| Formula | Symmetry | System | Functional | Remark | Maximum site-projected spin moment [μB] |
|---|---|---|---|---|---|
| hexagonal Ta$_{2}$NbVN$_{4}$(11$\bar{2}$0) surface | P$\bar{6}$m2, hexagonal | 5.8 Å thick film | DFT-HSE06 | doubtful | 1.750 |
| tetragonal MnSn$_{4}$Te$_{5}$(110) surface | I4, tetragonal | 6.9 Å thick film | DFT-PBEsol | not the ground state | 4.244 |
| trigonal ZrTiSnS$_{6}$ | P3m1, trigonal | Ta substitutional on Ti (Ta$_\text{Ti}$), 1 in every 4 substituted | r²SCAN+D3(BJ) | - | 0.215 |
| tetragonal Ba$_{3}$Er$_{2}$O$_{5}$Cl$_{2}$ | I4/mmm, tetragonal | - | SCAN+rVV10 | - | 3.013 |
| CaMnCl6 | C2 | sheet, 2 layers | BEEF-vdW | - | 2.901 |
| trigonal Nb$_{6}$Mn$_{3}$O$_{11}$ | P$\bar{3}$m1, trigonal | - | mBEEF | not the ground state | 4.531 |
| LiCrSe2 | P-3m1 | (10-10) surface, 9.5 Å film | DFT-r2SCAN | - | 3.085 |
| monoclinic Cr$_{3}$Mn$_{3}$O$_{8}$ | C2/m, monoclinic | - | DFT-PBEsol | not the ground state; doubtful: the moment doesn't fit the electron count, so bands are partly filled on this k-mesh | 3.983 |
| hexagonal CmCl$_{3}$ | P6$_{3}$/m, hexagonal | - | DFT-PBEsol | - | 6.676 |
| trigonal Sr$_{3}$HfFe$_{2}$O$_{9}$ | P$\bar{3}$m1, trigonal | Mn substitutional on Fe (Mn$_\text{Fe}$), 1 in every 6 substituted | PBEsol+U | doubtful: the cells may differ in a second way, such as a distortion that only some of them made, so their differences needn't come from the stated change | 3.785 |
| TaRuO4 | I41md | (110) surface, 4.8 Å film | DFT-HSE06 | - | 0.670 |
| tetragonal UAsS(100) surface | P4/nmm, tetragonal | 9.5 Å thick film | HISS | - | 2.469 |